First-principles data

1. ordered Mg0.25Cd0.5Zn0.25O (Imma), V_O, site 8i at 0.23 0.25 0.49, in the growth that favours it most: r2SCAN with HSE06 band edges (remark: further charges may be stable) defect formation enthalpy with the Fermi energy at midgap -0.53 eV
2. CsNa2MnO4 (I-42m): r2SCAN with spin–orbit coupling magnetic anisotropy constant K -0.011 MJ/m³, E_MCA -0.0091 meV per magnetic atom
3. Sc16O15 (R-3m): r2SCAN electron count per formula unit in the interstitial region 0.02
4. Ca2AlVO5 (Cm): r2SCAN+U shifted to the HSE06 gap V_d 4.8
5. CuAu-ordered GaAs0.5P0.5 (P-4m2), As_i: r2SCAN with HSE06 band edges E(+/0) - E_VBM 0.67 eV, E_CBM - E(+/0) 1.23 eV
6. HgAuF5 (P-1), 197Au Mössbauer spectrum: r2SCAN+rVV10 electric quadrupole splitting at the gold nucleus -1.66 mm/s, V_zz at the Au nucleus -15.0 ×10²¹ V/m², gold electric field gradient (EFG) asymmetry parameter 0.54
7. MnN (P63/mmc): r2SCAN (ρλ)_max (worst transport axis) 20.7 ×10⁻¹⁶ Ω m²
8. C2HN3 (Cmc21), at 600 K: r2SCAN κ_L at 100 nm grain size 31 W/mK, heat-capacity-weighted anharmonic phonon linewidth as a percentage of frequency 1.3
9. tetragonal Fe2B: r2SCAN lowest bare plasma energy over all polarisations 4.36 eV, lowest plasmon energy 23.42 eV, hyperbolic window width 0.00 eV
10. Zr2CuAu (Pmma): r2SCAN absolute value of the nuclear quadrupole coupling constant of gold 170 MHz, highest ν_NQR(Au) 90.9 MHz
11. BaAl2Se4 (Cccm), conduction electrons: HSE06 with spin–orbit coupling 300 K Seebeck coefficient when doped to 1e+21 carriers per cubic centimeter -44 μV/K
12. HoPdIn (P-62m): r2SCAN real part of the dielectric function at 633 nm 0.00
13. Ti5FeCo6 (Immm): r2SCAN with spin–orbit coupling Fe orbital moment for magnetization along the c axis 0.054 Bohr magnetons, orbital magnetic moment of iron with spins along the b axis 0.053 Bohr magnetons
14. MgAl2Te3Se (P1): r2SCAN+rVV10 Mg root mean square displacement (1D RMSD) at 0 K 0.063 Å, Al root mean square displacement (1D RMSD) at 0 K 0.055 Å, Te root mean square displacement (1D RMSD) at 0 K 0.042 Å, Se root mean square displacement (1D RMSD) at 0 K 0.047 Å
15. NiPt8Au2 (C2/m), Mössbauer hyperfine parameters of 197Au: r2SCAN electric quadrupole splitting at the gold nucleus -0.27 mm/s, V_zz at the Au nucleus -2.39 ×10²¹ V/m², gold electric field gradient (EFG) asymmetry parameter 0.71
16. BiMn4Se8 (R-3m): r2SCAN with spin–orbit coupling Bi orbital moment for magnetization along the c axis -0.053 Bohr magnetons, Bi orbital moment for magnetization along the a axis -0.043 Bohr magnetons